InGaZnO$_4$ with an amorphous structure, O atom (bonded to 2 In and 2 Zn; 3.25 Å from the defect) at interstitial H (charge -1; as H on metal; nearest metals Ga at 1.6 Å, Zn at 1.7 Å, In at 2.9 Å, Zn at 3.0 Å and Zn at 3.5 Å); DFT (r2SCAN) (remark: such values missed their lab check; a learned potential made the glass; usually not the lowest form at this charge; includes a lasting rearrangement of the glass; the sign means little, as η is near 1); quadrupole coupling C_Q of ¹⁷O 1.73 MHz; field-gradient asymmetry η 0.92